Simulation summary

Within r2SCAN+rVV10, the (11-23) face of hexagonal Cu2S (space group P63/mmc) (remark: perhaps lowered by a distortion) is found to have a specific surface energy of 0.44 J/m^2.
The (100) surface of Cu6AlSi (space group Pmm2) was studied in r²SCAN, where its specific surface energy equals 1.49 J/m^2.
The (0 0 1) face of orthorhombic Ag8BrCl (space group Amm2) was studied in r²SCAN, where its specific surface energy equals 0.04 J/m^2.
Within r²SCAN, the (0001) face of trigonal LiCaCuSiS4 (space group P31) (remark: perhaps lowered by a distortion) is found to have a specific surface energy of 0.45 J/m^2.
The (11-20) face of trigonal CoAl5Te3O18 (space group P321) (spin-restricted) was studied in r²SCAN, where its specific surface energy equals 1.75 J/m^2.
Within r2SCAN+rVV10, the (1 1 0) face of triclinic Rb4Te3S3 (space group P1) is found to have a specific surface energy of 0.30 J/m^2.
The (0 0 1) face of orthorhombic Ni2CrWO8 (space group Pmmn) was studied in r²SCAN, where its specific surface energy equals 0.75 J/m^2.
The (331) surface of MgPdAs (space group F-43m) was studied in GGA-PBEsol, where its specific surface energy equals 0.99 J/m^2.
Within r2SCAN+rVV10, the (0 1 7) face of orthorhombic EuBe8As2P4 (space group Immm) is found to have a specific surface energy of 0.71 J/m^2.
Within r²SCAN, the (110) surface of Th2NiC2 (space group I4/mmm) (no spin) is found to have a specific surface energy of 1.17 J/m^2.
Within r2SCAN+rVV10, the (01-12) face of trigonal KZnAlAs2 (space group P3m1) is found to have a specific surface energy of 0.59 J/m^2.
Within r²SCAN, the (101) surface of Re4Os4Ge3Si10 (space group C2/c) (remark: may be polar) is found to have a specific surface energy of 2.23 J/m^2.
The (111) surface of VB3 (space group C2/m) was studied in r²SCAN, where its specific surface energy equals 2.59 J/m^2.
Within r²SCAN, the (1 0 7) face of tetragonal Ta2VRe2 (space group I4mm) is found to have a specific surface energy of 3.42 J/m^2.
Within r²SCAN, the (5 1 0) face of orthorhombic KNa2Pb3Mg3In3Se12 (space group Imma) is found to have a specific surface energy of 0.30 J/m^2.
The (10-14) surface of CoSc(BO3)2 (space group R-3) (no spin) was studied in r²SCAN, where its specific surface energy equals 1.13 J/m^2.